First-principles data

| Compound | Space group | System | Functional | Remark | Result |
|---|---|---|---|---|---|
| amorphous gallium-oxygen (40 at.% Ga and 60 at.% O) | - | Cu_Ga, average over sites | HSE06 hybrid DFT | this method missed its lab check; a learned potential made the glass | vertical transition level (0 → -1) relative to the valence band maximum 2.61 eV; vertical (Franck–Condon) 0 → -1 transition level below the CBM 1.14 eV; vertical transition level (-1 → 0) relative to the valence band maximum 0.42 eV; vertical (Franck–Condon) -1 → 0 transition level below the CBM 3.33 eV; vertical transition level (-2 → -1) relative to the valence band maximum 2.24 eV |
| La3AuO | Cmcm, no. 63 | - | r2SCAN+rVV10 | - | ρλ along the worst axis 49.3 ×10⁻¹⁶ Ω m² |
| defect chalcopyrite ZnGa2Se4 | I-4, no. 82 | Ga_i, growth conditions most conducive to defect formation | r2SCAN with HSE06 band edges | further charges may be stable | formation energy at the VBM for charge state +3 -2.35 eV; formation energy at the VBM for charge state -1 6.02 eV |
| Ba2CaPd3O6 | Fmmm | at 300 K | r2SCAN meta-GGA | - | four-phonon scattering as a percentage of all scattering of heat-carrying phonons 13; percentage contribution of tunneling to thermal conductivity 21 |
| Mg5Rh2Ir | I4/mmm, no. 139 | - | r2SCAN meta-GGA | - | zz component of the Ir electric-field-gradient tensor in its principal axis system 12.0 ×10²¹ V/m²; Ir quadrupolar asymmetry parameter ηQ 0.00; magnitude of CQ(Ir) 237 MHz; highest pure quadrupole resonance frequency of iridium 119 MHz |
| Ti3Ir2Pd | P4/mmm, no. 123 | 193Ir Mössbauer spectrum | r2SCAN meta-GGA | - | quadrupole splitting (QS) at the Ir site 1.05 mm/s; zz component of the Ir electric-field-gradient tensor in its principal axis system 6.79 ×10²¹ V/m²; Ir quadrupolar asymmetry parameter ηQ 0.00 |
| HfTi3Mn2 | P4/mmm | - | r2SCAN + spin-orbit coupling | - | local orbital moment on Hf for spin quantisation along the c axis -0.025 Bohr magnetons; local orbital moment on Mn for spin quantisation along the c axis 0.004 Bohr magnetons; orbital magnetic moment of manganese with spins along the a axis 0.010 Bohr magnetons |
| Nb2S9 | P-1, no. 2 | As_S, Wyckoff position 2i (0.01, 0.58, 0.79), at the chemical potential limit that most favours the defect | r2SCAN+rVV10 with HSE06 band edges | further charges may be stable | formation energy at the VBM for charge state +1 0.97 eV |